When LiTaTe2 (space group No. 194) is calculated with GW (G0W0@PBE), the theoretical smallest direct gap is 1.314 eV.